ScRbCl₃ (P6₃/mmc) by r2SCAN+rVV10 -> density 3.00 g/cm³, energy above competing phases 15 meV/atom, cohesive energy 4.11 eV/atom, states at Fermi level 0.34 per eV per atom
ZnMg₂Sc (I4/mmm) by r²SCAN -> density 3.27 g/cm³, energy above competing phases 12 meV/atom, cohesive energy 2.42 eV/atom, states at Fermi level 0.40 per eV per atom
Cu₇Ge (P2₁/m) by r²SCAN -> density 9.04 g/cm³, energy above competing phases 11 meV/atom, cohesive energy 3.88 eV/atom, states at Fermi level 0.29 per eV per atom
Ni₄V₄NbP₄ (I4/m) by r²SCAN -> density 6.94 g/cm³, energy above competing phases 48 meV/atom, cohesive energy 5.19 eV/atom, states at Fermi level 0.53 per eV per atom